First-principles data

Within PBEsol on HSE06 geometries, the Si-Mn pair (Si(Ga)–Mn(Ga)) in hexagonal gallium nitride (charge 0, spin 5/2, about Cs symmetry, nucleus: Ga with 4 N at 1.91 to 1.97 Å, 3.19 Å from the atom with the most spin, mean of 2 alike) (remark: the isotropic part lacks core polarization) is found to have an A_iso(⁶⁹Ga) of 10.8 MHz and a b(⁶⁹Ga) (axial hf term, A∥ = a + 2b) of 0.69 MHz.